DFT results

Within DFT-HSE06, WPt₂ [No. 71] (remark: without LO-TO splitting) is found to have a top optical phonon of 194 cm-1.
HfZrS₃Te [No. 8] (+1.5% biaxial strain in the (100) plane) was studied in rVV10 (remark: without LO-TO splitting), where its top optical phonon equals 291 cm-1.
Within DFT-HSE06, BeCu₂Cl₄ [No. 121] (at 8 GPa) (remark: without LO-TO splitting) is found to have a top optical phonon of 598 cm-1.
Lu2SiS [R-3m] (on the lattice of Sc2SiS) was studied in DFT-PBEsol (remark: without LO-TO splitting), where its top optical phonon equals 389 cm-1.
Within DFT-PBEsol, K2NaIrH6 [Fm-3m] (remark: without LO-TO splitting) is found to have a top optical phonon of 2035 cm-1.
In₃Al₄P₄As₃ [No. 160] was studied in DFT-HSE06 (remark: without LO-TO splitting), where its top optical phonon equals 458 cm-1.
Within DFT-HSE06, Mg3Mn2HgS6 [P3m1] (remark: not the ground state; without LO-TO splitting) is found to have a top optical phonon of 397 cm-1.
Ag2VPO6 [C2/m] was studied in DFT-r2SCAN (remark: without LO-TO splitting), where its top optical phonon equals 1064 cm-1.
Cu3SnTe4 [I-42m] was studied in DFT-r2SCAN (remark: without LO-TO splitting), where its top optical phonon equals 181 cm-1.
Within MACE-MPA-0 (machine-learned potential), CaLaZn₃In [No. 156] (remark: without LO-TO splitting) is found to have a top optical phonon of 160 cm-1.
ZnMnF₆ [No. 148] (on the lattice of ZnIrF6) was studied in MACE-MPA-0 (machine-learned potential) (remark: without LO-TO splitting), where its top optical phonon equals 548 cm-1.
α-As₂Se₃ (+2.25% biaxial strain in the (010) plane, other dimensions held) was studied in rVV10 (remark: without LO-TO splitting), where its top optical phonon equals 254 cm-1.
Within GFN1-xTB (tight binding), GeSi₅C₂ [No. 38] (remark: without LO-TO splitting) is found to have a top optical phonon of 524 cm-1.
Sc₆WO₁₂ [No. 148] (on the lattice of Ti6WO12) was studied in DFT-r2SCAN (remark: without LO-TO splitting), where its top optical phonon equals 934 cm-1.
RuRhInSn [No. 216] was studied in SOGGA11 (remark: without LO-TO splitting), where its top optical phonon equals 166 cm-1.
Within vdW-DF, MgGeP₂ [No. 122] (remark: without LO-TO splitting) is found to have a top optical phonon of 370 cm-1.